| compound | case | method | remark | result |
|---|---|---|---|---|
| amorphous In-Zn oxide (In:Zn = 5:1) | Zn atom (bonded to 5 O; 3.37 Å from the defect) at interstitial H (charge -1; as H on metal; nearest metals In at 1.9 Å, In at 1.9 Å, In at 3.1 Å, In at 3.3 Å and Zn at 3.4 Å) | DFT-r2SCAN | such values missed their lab check; a learned potential made the glass; usually not the lowest form at this charge; the sign means little, as η is near 1 | ⁶⁷Zn quadrupole coupling constant (C_Q) -25.5 MHz; EFG asymmetry parameter η 0.93 |
| 4H-SiC | Mg–B complex (Mg_Si–B_Si), 4H polytype, charge 0, C1 symmetry, local vibrational mode: the 3rd highest of 3, mostly of atoms other than the defect's B, in a phonon gap | RPBE at r2SCAN's lattice | its lab check passed, but had no case like this; the ground state's spin is unsure | harmonic frequency ω 660 1/cm |
| breaking of the Si-N bond by H₂F₃⁻(aq) in SiN_x modeled as the cluster Si(OH)₂F-NHSiH₃ | 3 added explicit waters, c(etchant) = 1 mol/L, associative path instead of the lowest path located | ωB97M-V/C-PCM//B3LYP-D4 | this method missed its lab check; ωB97M-V's Si-N barriers are far below those from measured etch rates | Gibbs energy of activation at 25 °C taken as the largest increase from the reactants or any preceding minimum 55.6 kJ mol⁻¹ |
| thermal ALD of Ni on Ni(111) from Ni(tmeda)Cl2, then O2, then NH3 | doses: 10 Pa for 2 s then 100 Pa for 10 s then 100 Pa for 10 s, with 5 s purges, tmeda: tetramethylethylenediamine | a mean-field microkinetic model on r2SCAN+rVV10//rev-vdW-DF2 (worse than guessing on published processes) | this model missed its lab check; the model has no sink for the precursor's carbon, so any that stays limits growth; no sign that the precursor is stable; the precursor may be bound too weakly, as this method favours another spin; saturation is unsure, as dense layers rebuild the surface | ALD window upper limit (scan range 50–400 °C) 400 °C |
| Si-N bond breaking by H2O, with assistance from H₃PO₄, in the water-solvated Si(NH₂)₃-NHSi(CH₃)₃ cluster model of SiCN | plus 3 explicit H2O, etchant conc. 1 M, proceeding associatively | ωB97M-V/C-PCM//B3LYP-D4 | this method missed its lab check; probably overstates the barrier, as another protonated group would leave first; another of the molecules may react from a side branch more easily; rough, as its top isn't a saddle; ωB97M-V's Si-N barriers are far below those from measured etch rates | effective activation Gibbs energy at 25 °C (maximum rise above the lowest preceding minimum, reactants and off-path minima included) 28.3 kJ mol⁻¹; base-10 logarithm of the per-bond Eyring rate in s⁻¹ at 25 °C and an etchant concentration of 1 mol L⁻¹ 7.8 |
| gas-phase ligand exchange Ru(CH3)Cp(CO)2 + SiH3N(CH3)2 → Ru(N(CH3)2)Cp(CO)2 + SiH3CH3 | - | PW6B95-D3(BJ)//ωB97X-D3(BJ) | not checked against measurements | enthalpy change of the reaction at 298 K 62.0 kJ mol⁻¹ |
| N_O point defect close to the interface of amorphous HfO₂ on amorphous InGaZn₄O₇ | site in the amorphous InGaZn₄O₇ film, 0.2 Å off interface 2, bonds to 2 hafnium and 1 zinc | DFT-HSE06 | one site in one model | total spin magnetization in charge state 0 1 μB; N–Zn bond length, the shortest bond of the N atom, in charge state 0 1.999 Å; IAO partial charge on N (charge state 0) -0.89 e; largest Hirshfeld-projected spin on any one atom, an N atom, charge state 0 0.71 μB |
| GaN | Zn–As complex (Zn_Ga–As_N), charge 0, spin 1/2, about Cs symmetry, nucleus: Ga with 4 N at 1.93 to 1.97 Å, 3.24 Å from the atom with the most spin | DFT-HSE06 | the isotropic part lacks core polarization | gallium-69 contact hyperfine constant -12.3 MHz; Ga-69 dipolar hyperfine constant A_dip (A∥ = A_iso + 2A_dip) 0.51 MHz |